{"compound": "C2N2S3", "space_group": "Pnma", "system": "at 6 GPa", "method": "r2SCAN+D3(BJ)", "remark": "doubtful", "electron effective mass [m_e]": 0.66}
{"compound": "tetragonal Cs2GaH4F", "space_group": "P4/mmm", "method": "DFT-r2SCAN", "electron effective mass [m_e]": 0.48}
{"compound": "monoclinic C4H9N", "space_group": "P21/c", "method": "rev-vdW-DF2", "electron effective mass [m_e]": 2.29}
{"compound": "rhombohedral Cs3MoO3H3", "space_group": "R3", "system": "uniaxial [1-100] strain of -1%", "method": "DFT-HSE06", "electron effective mass [m_e]": 1.01}
{"compound": "orthorhombic TiO3", "space_group": "Cmcm", "method": "DFT (LDA)", "remark": "doubtful", "electron effective mass [m_e]": 2.68}
{"compound": "trigonal In2AlPAs2", "space_group": "P3m1", "method": "DFT-HSE06", "electron effective mass [m_e]": 0.08}
{"compound": "trigonal Ag2PtF6", "space_group": "P-3m1", "method": "SCAN", "electron effective mass [m_e]": 1.24}
{"compound": "ScO2", "space_group": "C2/m", "system": "+2.4% biaxial strain in the (001) plane", "method": "HSE12", "electron effective mass [m_e]": 1.48}